Compound  Symmetry  Functional  Result
tetragonal MgPt5Ga  No. 123  r²SCAN  Pt 5d PDOS at E_F (states/eV/Pt atom) 0.85; Ga 4s PDOS at E_F (states/eV/Ga atom) 0.097; Ga 4p PDOS at E_F (states/eV/Ga atom) 0.39
orthorhombic CaAuGe  No. 62  r²SCAN  Ca 3d PDOS at E_F (states/eV/Ca atom) 0.20; Au 5d PDOS at E_F (states/eV/Au atom) 0.071; Ge 4s PDOS at E_F (states/eV/Ge atom) 0.024; Ge 4p PDOS at E_F (states/eV/Ge atom) 0.34